DFT results

According to r2SCAN+SOC, a (010)-oriented Na4TlI5 surface (Immm) (6.6 Å thick film) (remark: doubtful: it includes the strain energy of another functional's geometry) has a surface energy of 0.10 J/m². According to r2SCAN, the (11-20) surface of Ti4InGeC2 (P-6m2) (6.2 Å film) has a mean distance to the nearest neighbour of 2.216 Å, a distance between the film's outermost nuclei of 4.608 Å and a shortest distance between two atoms of 1.977 Å. At the r2SCAN level, the neutral V_Nb defect (next to 6 Mn, 6 Nb and 2 Ru) in Nb6Mn5Ru (Immm) (24-site supercell) (remark: doubtful: the average over energy may be far from the value at the Fermi level itself, and can even change the other way) shows a density of states within about 0.4 eV of the Fermi level of 0.630 states/eV per atom. According to HISS, Sc substituting for Y in a sheet of Y2CI2 (1 in 14) has an electron affinity of 4.39 eV. According to r2SCAN+SOC, the As_Sb defect in Ti2SbS (R3m) (substitution level 1/16) has a substitution energy of -0.63 eV. At the PBEsol+D3(BJ) level, K6CuSi2O8 (P-1) shows a largest spin moment on one atom of 0.548 μB. At the LDA level, indium orthoarsenate (I4_1/amd) (remark: doubtful: it includes the strain energy of another functional's geometry) shows a formation energy of -1.60 eV per atom. In experiments on InAsO4 (phase not stated), the formation enthalpy is -233.8 kcal/mol, or -1.69 eV/atom (298 K). According to PBEsol, N substituting for C (next to 4 Si) in Ti2Si3C5 (Imm2) (1 in 25) has a substitution energy of -1.80 eV. At the optB88-vdW level, SrAu2Ag2 (I4/mmm) (remark: doubtful: it includes the strain energy of another functional's geometry) shows a formation energy of -0.41 eV per atom. At the PBEsol level, Co5Al (P-62m) shows a bulk modulus of 212 GPa. According to PBEsol, a (11-20)-oriented ordered CdS0.2Te0.8 surface (R3m) (6.8 Å thick film) has an ionization energy of 5.36 eV. At the PBEsol level, Pd3AgTe (P2_1/m) (remark: without LO-TO splitting) shows a highest zone-center phonon of 183 cm⁻¹. At the OFR2 level, the Na_La defect in double perovskite MgLa2GeO6 (substitution level 1/8) shows a net spin moment of the cell of 1.96 μB and a largest spin moment on one atom of 0.118 μB. At the MVS level, KRhTe2 (R3m) shows an electron effective mass of 0.29 electron masses. At the HSE06 level, the (11-20) surface of CdZn3S2Te2 (P3m1) (6.2 Å film) shows a calculated smallest direct gap of 2.723 eV. According to PET-OMat-S (machine-learned potential), AgAlSTe (I212121) has an elastic Debye temperature of 204.9 K. At the r2SCAN+SOC level, a (110)-oriented MgRuRhSi surface (F-43m) (12.6 Å thick film) (remark: doubtful: it includes the strain energy of another functional's geometry) shows a surface energy of 1.92 J/m². According to HSE06, the neutral V_Nb defect (14-fold site) in Nb8Pd (I4/mmm) (palladium-rich, 27 atoms/cell) (remark: doubtful: it includes the strain energy of another functional's geometry) has a formation energy of 3.20 eV. At the r2SCAN level, Rh substituting for Ca in CaAl2O4 (P21/m) (1 in 4) shows a net spin moment of the cell of 3 μB and a largest spin moment on one atom of 2.284 μB. According to SG4, the neutral N_i defect in Ti3Rh2NiGaAl2 (Amm2) (vs. pure elements, 27 atoms/cell) (remark: doubtful: it includes the strain energy of another functional's geometry) has a formation energy of -0.32 eV. At the BEEF-vdW level, YGa4ScN6 (C2/m) (remark: doubtful: it includes the strain energy of another functional's geometry) shows an energy of mixing from Y5ScN6 and Ga5ScN6 in the C2/m structure of 53.18 meV/atom. According to PBEsol, Ta3NbMn2Ru6 (I4mm) has a formation energy of -0.22 eV per atom. According to PBEsol, the neutral V_Y defect in YAgHfS4 (Imma) (28-site supercell) (remark: doubtful) has a net spin moment of the cell of 0.274 μB and a largest spin moment on one atom of 0.034 μB. According to HISS, a (100)-oriented AgAl3 surface (P4/nmm) (5.7 Å thick film) (remark: doubtful: it includes the strain energy of another functional's geometry) has a surface energy of 0.84 J/m².